First-principles data

crystal	symmetry	theory	result
KCr4VSe8	P-1, #2	DFT (r2SCAN)	site-projected magnetic moment of V 1.82 Bohr magnetons
NiPd2Cu3	P4/mmm	r²SCAN + SOC	MAE per unit volume -0.52 MJ/m³; magnetic anisotropy ΔE -0.24 meV per magnetic atom